Crystal  System  Method  Remark  Core-level In 3d binding-energy shift (relative to its element's mean in the defect-free film) [eV]
amorphous InGaZnO4 of low density (4.75 g/cm³)  In atom (with a share of the trapped electrons; neighbours O at 2.15, 2.22 and 2.36 Å; nearest metal Zn at 2.72 Å; 3.9 Å from the defect) at interstitial H (charge -1; as a hydroxyl; nearest metals Zn at 2.5 Å, Zn at 2.5 Å, Zn at 3.2 Å, Ga at 3.6 Å and In at 3.6 Å)  HSE06 ΔSCF on r²SCAN geometries  not checked against measurements; a learned potential made the glass; metals trap two of the electrons, and in HSE06 such forms are almost never as stable as charge +1; without the cell's charged background, about 0.2 eV higher per unit of positive charge  -0.68